{"formula": "C40 NbSi2", "sg": "P6222", "xc": "LDA", "net magnetic moment μ [μB/atom]": 0.00}
{"formula": "Hf3As", "sg": "C2/c", "xc": "r²SCAN", "net magnetic moment μ [μB/atom]": 0.00}
{"formula": "LaBiSe", "sg": "P4/nmm", "xc": "r²SCAN+rVV10", "net magnetic moment μ [μB/atom]": 0.00}
{"formula": "TaInMg2O6", "sg": "R3", "xc": "HSE06", "net magnetic moment μ [μB/atom]": 0.00}
{"formula": "BiY4S2", "sg": "Cmcm", "xc": "r²SCAN", "net magnetic moment μ [μB/atom]": 0.00}
{"formula": "Ca3SbBO3", "sg": "P63/mmc", "xc": "r²SCAN", "net magnetic moment μ [μB/atom]": 0.00}
{"formula": "InRbH2", "sg": "Cmcm", "xc": "r²SCAN+rVV10", "net magnetic moment μ [μB/atom]": 0.00}
{"formula": "Mg2Au5Ga", "sg": "Pbam", "xc": "r²SCAN", "net magnetic moment μ [μB/atom]": 0.00}